Computed values

[r2SCAN+rVV10] RbTl4I5 (Immm, no. 71): computed minimum direct band gap with spin-orbit coupling = 2.24 eV
[r2SCAN+rVV10] LiTlHg2Br6 (C2/c, no. 15): computed minimum direct band gap with spin-orbit coupling = 2.01 eV
[r2SCAN+rVV10] Hg2Sb3I (C2/c, no. 15): computed minimum direct band gap with spin-orbit coupling = 1.07 eV
[r2SCAN+rVV10] CsK5O2I2 (Cmmm, no. 65): computed minimum direct band gap with spin-orbit coupling = 1.25 eV
[r2SCAN+rVV10] Sn(SO4)2 (C2/m, no. 12): computed minimum direct band gap with spin-orbit coupling = 3.76 eV
[r2SCAN meta-GGA] LiBiPt2O4 (P4/nmm, no. 129): computed minimum direct band gap with spin-orbit coupling = 1.06 eV
[r2SCAN meta-GGA] RbHgGaF6 (P312, no. 149): computed minimum direct band gap with spin-orbit coupling = 3.63 eV
[r2SCAN+rVV10] CsHgBr2 (I-42m, no. 121): computed minimum direct band gap with spin-orbit coupling = 0.90 eV
[r2SCAN meta-GGA] BiPtScO6 (P4_2nm, no. 102): computed minimum direct band gap with spin-orbit coupling = 0.41 eV
[r2SCAN+rVV10] WNCl3 (P-1, no. 2): computed minimum direct band gap with spin-orbit coupling = 2.05 eV
[r2SCAN+rVV10] Tl3PaI2Cl6 (C2/m, no. 12): computed minimum direct band gap with spin-orbit coupling = 0.51 eV
[r2SCAN+rVV10] HgInSeCl (P3m1): computed minimum direct band gap with spin-orbit coupling = 2.03 eV
[r2SCAN+rVV10] LiAgHfTe3 (P2_1/m, no. 11): computed minimum direct band gap with spin-orbit coupling = 0.36 eV
[r2SCAN meta-GGA] Rb3IrF6 (C2/m): computed minimum direct band gap with spin-orbit coupling = 2.81 eV
[r2SCAN+rVV10] NaTlGaBr3 (P2_1/m, no. 11): computed minimum direct band gap with spin-orbit coupling = 1.84 eV
[r2SCAN meta-GGA] Tl3LaTe2O9 (P6_3/mmc, no. 194): computed minimum direct band gap with spin-orbit coupling = 2.98 eV
[r2SCAN+rVV10] Pb3GeBr6Cl2 (C2/m, no. 12): computed minimum direct band gap with spin-orbit coupling = 2.10 eV
[r2SCAN+rVV10] CsBaHgBr5 (C2/c, no. 15): computed minimum direct band gap with spin-orbit coupling = 2.88 eV
[r2SCAN meta-GGA] YCuOTe (P4/nmm): computed minimum direct band gap with spin-orbit coupling = 2.07 eV
[r2SCAN+rVV10] KGeAsTe3 (P2_1/m, no. 11): computed minimum direct band gap with spin-orbit coupling = 0.85 eV
[r2SCAN+rVV10] MgHgTe2 (C2/c, no. 15): computed minimum direct band gap with spin-orbit coupling = 1.78 eV